## InGaZnO4 in the amorphous state, Ga atom (neighbours O at 1.80, 1.87, 1.87 and 1.89 Å; nearest metal Ga at 3.12 Å; 3.16 Å from the defect) at interstitial H (charge 0; as H on metal; nearest metals Zn at 1.9 Å, In at 2.7 Å, Ga at 2.9 Å, Ga at 3.2 Å and In at 3.2 Å)
LAK on r2SCAN geometries results
remark: a learned potential made the glass; the structure isn't a minimum in HSE06; this form is never the stable one in HSE06
Ns↑ − Ns↓ in the atom's PAW sphere: -0.002 electrons
spin-up minus spin-down p occupancy of the atom's PAW sphere: -0.002 electrons
l = 2 spin population in the atom's PAW augmentation sphere: 0.001 electrons